DFT results

B2GP-PLYP-D3(BJ)//ωB97X-D3(BJ) gives the gas-phase dissociative ionization e⁻ + YCl2(OtBu) → YCl(OtBu)⁺ + Cl + 2 e⁻ (remark: not checked against measurements) a thermochemical threshold energy at 0 K of 11.11 eV.
DFT-HSE06 predicts that Zn substituting for Al near the a-Al2O3/a-InGaZnO4 interface (0.4 Å from interface 2 in a-Al2O3, coordinated by 4 O) (remark: one site in one model; a metastable level; not converged with the cell's size; this method missed its lab check) has a transition level above valence band of amorphous InGaZnO4 (0/-1) of 1.14 eV, a transition level below conduction band of amorphous InGaZnO4 (0/-1) of 1.49 eV, a transition level above valence band of amorphous Al2O3 (0/-1) of 0.99 eV and a transition level below conduction band of amorphous Al2O3 (0/-1) of 4.45 eV.
PBE0-D3(BJ)/SMD//B3LYP-D4 predicts that Si-Si bond oxidation by H2O2 with F⁻ ions in aqueous solution, SiH(SiH3)(OH)-SiH3 cluster model of silicon (3 more explicit waters, c(etchant) = 1 mol/L, etchant preassembled, oxidation in multiple steps) (remark: this method missed its lab check) has a Gibbs energy barrier at 25 °C (largest rise from the reactants or any minimum reached first) of 63.4 kJ/mol and a log10 of the Eyring rate per bond in s⁻¹ (25 °C, 1 mol/L of preassociated etchant) of 1.7.
DFT-r2SCAN predicts that S on O's site next to a vacancy of O in monoclinic HfO2 in P21/c (on the O site with 3 Hf neighbours at a mean 2.08 Å and the O site with 3 Hf neighbours at a mean 2.08 Å, net spin 1 μB at charge +3 and 0 μB at charge +2, in a metastable form at charge +2) (remark: it has rearranged away from the named sites; one charge is never the lowest (negative U); the host also self-traps holes; such energies were too low in their lab check) has a vertical photoionization energy (hole release from charge +3) of 1.55 eV.
RPBE//r2SCAN+rVV10 predicts that the reaction Mn* + 2 Cl* + 2 HBr(g) → Mn vacancy + MnBr2(g) + 2 HCl(g) at a top Mn atom (originally bonded to 5 Cl) on MnCl2(10-14) (1.58 nm² cell) (remark: r2SCAN+rVV10 missed its lab check on which materials etch) has an overall reaction energy per atom removed of 0.86 eV.
r2SCAN+rVV10 gives mixed H/Br-terminated Ge(110), made from the one-H-per-top-Ge-atom surface by replacing 8.8 H per nm² with Br (periodic surface cell, 1.36 nm² in area) (remark: a rebuilt layer, which a real surface needn't reach) a mean Bader charge before the modification (surface Ge bonded to 1 Br of the added atoms) of 0.23 e, a mean Bader charge after the modification (surface Ge bonded to 1 Br of the added atoms) of 0.41 e, a mean length of the intact back bonds to Ge before the modification (surface Ge bonded to 1 Br of the added atoms) of 2.436 Å and a mean length of the intact back bonds to Ge after the modification (surface Ge bonded to 1 Br of the added atoms) of 2.442 Å.
LAK on r2SCAN geometries gives an H atom (of a hydroxyl; nearest O at 0.973 and 2.08 Å; its O has Ga at 1.83 Å (which has 4 O), Ga at 2.06 Å (5 O)) at interstitial H (charge +1; as a hydroxyl; nearest metals Ga at 2.4 Å, Zn at 2.6 Å, Ga at 2.6 Å, Zn at 3.1 Å and Ga at 3.1 Å) in amorphous oxide of Ga and Zn in the atomic ratio 5:1 (remark: such values missed their lab check, which had only other elements; a learned potential made the glass; includes a lasting rearrangement of the glass) a quadrupole coupling C_Q of ²H of 0.271 MHz and a field-gradient asymmetry η of 0.10.
DFT-PBEsol predicts that polar orthorhombic (Pca21) Hf0.5Zr0.5O2 with Sr on 3.12% of the cation sites and compensating vacancies on 1.56% of the O sites ((111) film at +1% biaxial strain, one quasi-random Zr16Hf15SrO63 cell, lowest unconstrained path found for polarization reversal in 32 formula units) (remark: not checked against measurements) has a switching barrier of 32.5 meV per formula unit.